Computed values

At the SevenNet-0 (machine-learned potential) level, a neutral Li interstitial defect in Zn2InGa3O8 [R-3m] (28-atom host supercell, chemical potentials taken from the elemental phases) shows an energy of formation of -0.35 eV.
At the PET-MAD-S 1.6 (machine-learned potential) level, a neutral Nb-on-Ta antisite in TaNbN [P31m] (27-atom cell, from the pure elements) shows an energy of formation of 0.01 eV.
At the PBE+D3 level, a neutral Au-on-Mg antisite defect in CsCl-type MgAu (32-site supercell, μ_Mg at the Mg-rich limit) (remark: doubtful: it includes the strain energy of another functional's geometry) shows an energy of formation of 2.24 eV.
According to DFT-PBEsol, a neutral vacancy on the P sublattice (site 2 of 2) in In4P2AsSb [R3m] (32-atom host supercell, chemical potentials taken from the elemental phases) (remark: doubtful) has an energy of formation of 1.51 eV.
At the DFT-PBEsol level, a neutral Ge-on-Zr antisite defect (8-fold site) in Zr3GeO8 [I-42m] (24-atom host supercell, chemical potentials taken from the elemental phases) (remark: doubtful: it includes the strain energy of another functional's geometry) shows an energy of formation of 8.29 eV.
At the DFT-PBE level, a neutral vacancy on the O sublattice (site 3 of 6) in NbZr3O8 [Pmm2] (24-atom host supercell, chemical potentials taken from the elemental phases) shows an energy of formation of 5.00 eV.
At the DFT-PBE level, a neutral vacancy on the S sublattice (site 2 of 2) in Pb4S2SeTe [R3m] (biaxially strained by -2% in the (0001) plane, supercell of 32 atoms, pure-element chemical potentials) shows an energy of formation of 2.12 eV.
According to r²SCAN+SOC, a neutral Ba interstitial in BaSr3 [Fm-3m] (32-atom cell, Ba-rich) (remark: doubtful: it includes the strain energy of another functional's geometry) has an energy of formation of 1.34 eV.